Computed values

| crystal | symmetry | case | theory | remark | result | experimental value |
|---|---|---|---|---|---|---|
| MgCu2-type ScNi₂ | - | - | HSE | - | computed band gap E_g 0.0 eV | - |
| Ge1 Hf3 Si2 Zr3 | P-62m | - | HSE | doubtful | DOS near E_F (about ±0.2 eV) 0.351 states/eV per atom | - |
| Cr1 Hf6 Mn8 V1 | I4/mmm | - | GGA-PBEsol | doubtful | magnetic moment 0.2 μB per atom | - |
| Ga5 Ru1 U1 | P4/mmm | - | HSE | not the ground state | DOS near E_F (about ±0.2 eV) 0.363 states/eV per atom; spin polarisation near the Fermi level 8.15 %; highest spin moment of any atom 2.001 Bohr magnetons | - |
| Mo3 Se2 Te6 Zr1 | P3m1 | in the TiMo₃Se₂Te₆ lattice | vdW-DF2 | - | DOS near E_F (about ±0.4 eV) 0.318 states/eV per atom | - |
| F5 H2 N1 Te1 | P2₁ | P = 1.5 GPa | rev-vdW-DF2 | - | orientationally averaged effective hole mass (harmonic average) 4.170 m_e | - |
| C12H12N2Te2 | P-1 | -1.5% uniaxial strain along [001] | rVV10 | - | average electron effective mass 1.04 m_e | - |
| Fe1 Mn2 Si1 | F-43m | - | OFR2 | doubtful | DOS near E_F (about ±0.2 eV) 0.338 states/eV per atom; average Fermi velocity 1.634 10⁵ m/s; spin polarisation near the Fermi level 68.91 %; highest spin moment of any atom 2.280 Bohr magnetons | - |
| C₁₀H₂₂MnN₄O₁₆P₄ | P-1 | P = 7.5 GPa | HSEsol | doubtful | average electron effective mass 7.47 m_e | - |
| 2H-gallium phosphide | - | - | SCAN | - | average electron effective mass 0.19 m_e | GaP (zincblende, F-43m): electron mass = 0.35 m_e (X minimum) |
| MnTiF6 | Fm-3m | -1.5% biaxial strain in the (111) plane | PET-OMat-S (machine-learned potential) | - | strain energy per atom 1.319 meV/atom; average in-plane stress (tensile positive) -1.003 GPa | - |
| Au5 Cr1 | C2/m | +1% [001] uniaxial strain | BEEF-vdW | - | computed band gap E_g 0.0 eV | - |
| CH₃N₃O₂Se | P-1 | - | PET-OMat-S+D3(BJ) (machine-learned potential) | - | V/N 12 A^3/atom | - |
| Cs2AuAs | Cmcm | - | r²SCAN | - | theoretical density 6.020 g/cm^3; nearest-neighbor distance averaged over all atoms 3.100 Å; length of lattice vector a 11.15 Å; cell length b 7.817 Å; lattice parameter c 6.809 Å; average nearest-neighbor distance at the 2-coordinate As site 2.501 Å | - |
| C4H12AuN2O6 | C2/c | on the lattice of C4H12CuN2O6 | rVV10 | - | nearest-neighbor distance averaged over all atoms 1.142 Å; average nearest-neighbor distance at the 4-coordinate Au site 2.256 Å | - |
| Cl1 Ga1 S1 | Amm2 | - | HSE06+D3 | - | distance from Cl to its farthest first-shell neighbor 2.123 Å | - |